DFT results

With r2SCAN meta-GGA, we obtain for GdCu2 (Imma) a largest sphere-integrated spin magnetisation of 7.12 Bohr magnetons.
With r2SCAN meta-GGA, we obtain for K$_{4}$PtO$_{4}$ (#12) a largest sphere-integrated spin magnetisation of 0.66 Bohr magnetons.
With r2SCAN meta-GGA, we obtain for Sr$_{2}$GaRuO$_{6}$ (#225) a largest sphere-integrated spin magnetisation of 1.52 Bohr magnetons.
Calculations on Rb$_{2}$BiNpSe$_{4}$ (#10) with r2SCAN+rVV10 yield a largest sphere-integrated spin magnetisation of 3.74 Bohr magnetons.
Calculations on CrSnS$_{3}$ (#148) with r2SCAN+rVV10 yield a largest sphere-integrated spin magnetisation of 2.75 Bohr magnetons.
With r2SCAN meta-GGA, we obtain for MnFe$_{2}$SnC (#12) a largest sphere-integrated spin magnetisation of 2.84 Bohr magnetons.
Calculations on orthorhombic La$_{2}$CoO$_{4}$ (#64) with r2SCAN+U yield a largest sphere-integrated spin magnetisation of 2.48 Bohr magnetons, an average spin splitting in the highest 1 eV of occupied states of 0.006 eV, an avg. spin splitting (CBM to CBM + 1 eV) of 0.006 eV and a total energy of the lowest non-AM ordering minus that of the lowest AM ordering of -0.1 meV per magnetic atom. Experimentally, it has an ordered moment of 2.9 μB (for Co).
With r2SCAN+rVV10, we obtain for RbMnTiSe$_{3}$ (#11) a largest sphere-integrated spin magnetisation of 3.93 Bohr magnetons.
Calculations on Ni$_{2}$MnSe$_{3}$ (#11) with r2SCAN+rVV10 yield a largest sphere-integrated spin magnetisation of 3.67 Bohr magnetons.
With r2SCAN meta-GGA, we obtain for Ba2Cu(PO4)2 (C2/m) a largest sphere-integrated spin magnetisation of 0.68 Bohr magnetons.
Calculations on Mg$_{6}$RuO$_{8}$ (#225) with r2SCAN meta-GGA yield a largest sphere-integrated spin magnetisation of 1.15 Bohr magnetons.
Calculations on BaCa$_{2}$RhO$_{5}$ (#71) with r2SCAN meta-GGA yield a largest sphere-integrated spin magnetisation of 0.42 Bohr magnetons.
Calculations on LaNi$_{5}$Sn (#194) with r2SCAN meta-GGA yield a largest sphere-integrated spin magnetisation of 0.51 Bohr magnetons.
Calculations on MnH₂CPO₆ (C2/m, no. 12) with r2SCAN+U yield a largest sphere-integrated spin magnetisation of 4.28 Bohr magnetons.
Calculations on YCo$_{2}$Ge$_{2}$ (#139) with r2SCAN meta-GGA yield a largest sphere-integrated spin magnetisation of 0.92 Bohr magnetons.
With r2SCAN meta-GGA, we obtain for CrPd$_{6}$Ga (#123) a largest sphere-integrated spin magnetisation of 3.31 Bohr magnetons.
Calculations on VO$_{3}$ (#12) with r2SCAN+rVV10 yield a largest sphere-integrated spin magnetisation of 0.57 Bohr magnetons.
Calculations on YCo$_{2}$NiB (#123) with r2SCAN meta-GGA yield a largest sphere-integrated spin magnetisation of 1.21 Bohr magnetons and a total energy of the lowest non-AM ordering minus that of the lowest AM ordering of -0.2 meV per magnetic atom.
With r2SCAN+U, we obtain for TlMn(SO4)2 (P-1) a largest sphere-integrated spin magnetisation of 3.41 Bohr magnetons.
Calculations on RhIrO4 (Cmmm) with r2SCAN meta-GGA yield a largest sphere-integrated spin magnetisation of 0.19 Bohr magnetons.
With r2SCAN meta-GGA, we obtain for Hf$_{2}$MnZn$_{6}$ (#164) a largest sphere-integrated spin magnetisation of 3.47 Bohr magnetons.
Calculations on lanthanum monogermanide (#62) with r2SCAN meta-GGA yield a largest sphere-integrated spin magnetisation of 0.07 Bohr magnetons.
Calculations on TlMnSbCl$_{6}$ (#149) with r2SCAN+U+rVV10 yield a largest sphere-integrated spin magnetisation of 4.50 Bohr magnetons.
Calculations on V$_{2}$Ir$_{3}$Ga (#123) with r2SCAN meta-GGA yield a largest sphere-integrated spin magnetisation of 0.72 Bohr magnetons.
Calculations on Bi2NiTeO8 (Cmmm) with r2SCAN+U yield a largest sphere-integrated spin magnetisation of 1.70 Bohr magnetons.
With r2SCAN+rVV10, we obtain for Tl4Y3PuSe8 (R-3m) a largest sphere-integrated spin magnetisation of 4.82 Bohr magnetons.
Calculations on Zr$_{5}$Co$_{4}$Ni (#123) with r2SCAN meta-GGA yield a largest sphere-integrated spin magnetisation of 1.54 Bohr magnetons.
Calculations on Ca$_{3}$Ni$_{2}$PdPt$_{6}$ (#166) with r2SCAN meta-GGA yield a largest sphere-integrated spin magnetisation of 0.65 Bohr magnetons.
With r2SCAN meta-GGA, we obtain for RbLa9Ir4O24 (I4/m) a largest sphere-integrated spin magnetisation of 0.81 Bohr magnetons and a total energy of the lowest non-AM ordering minus that of the lowest AM ordering of -0.4 meV per magnetic atom.
With r2SCAN meta-GGA, we obtain for Ac$_{3}$Tc$_{2}$O$_{10}$ (#12) a largest sphere-integrated spin magnetisation of 0.21 Bohr magnetons.
Calculations on K$_{6}$FeS$_{4}$ (#186) with r2SCAN+rVV10 yield a largest sphere-integrated spin magnetisation of 3.33 Bohr magnetons, an average spin splitting in the highest 1 eV of occupied states of 0.001 eV and an avg. spin splitting (CBM to CBM + 1 eV) of 0.020 eV.
Calculations on Ti$_{5}$Mn$_{4}$Sn (#123) with r2SCAN meta-GGA yield a largest sphere-integrated spin magnetisation of 3.09 Bohr magnetons.